Calculated properties

- magnesium vanadium nitride (Mg2VN3) [C2/c, No. 15]: r2SCAN volume 11.1 Å³/atom
- TiNi2Ru [P4/mmm]: r2SCAN imaginary part of the dielectric constant due to interband transitions at 3 eV 24, imaginary part of the dielectric constant due to interband transitions at 5 eV 8.8
- francium gold thorium telluride (FrAuThTe3) [Cmcm, No. 63]: r²SCAN+rVV10 volume 37.1 Å³/atom
- intermetallic Y4CoGa [C2/c, No. 15]: r2SCAN maximum sphere-projected spin moment 1.20 μ_B
- intermetallic LaFe5Al7 [Imm2, No. 44]: r²SCAN with spin–orbit coupling μ₀M_spin 0.67 T [experimental value: LaFe5Al7 (phase not stated): saturation moment per atom = 0.415 μB (iron magnetization per formula unit)]
- CuMg3O4 [Pm-3m]: r2SCAN CIELAB lightness L* 49, CIELAB a* (+ red, − green) 41, CIE b* 65, chroma (C*ab) 76
- potassium tantalum bromide (KTaBr6) [F-43m, No. 216]: r²SCAN+rVV10 ⟨q_Bader⟩(K) 0.89 e, ⟨q_Bader⟩(Ta) 2.33 e, ⟨q_Bader⟩(Br) -0.54 e
- intermetallic MgHfIrPt [I-4m2, No. 119]: r2SCAN bulk elastic modulus 189 GPa